Calculated properties

At the PBEsol+D3 level, BiSbSSeTe in #6 (remark: doubtful: it includes the strain energy of another functional's geometry) shows a mixing energy relative to Sb2SSeTe and Bi2SSeTe in the Pm structure of -9.003 meV per atom.